Calculated properties

A sheet of BiSbSe3 was studied in HSEsol, where its E_vac − E_CBM equals 4.96 eV.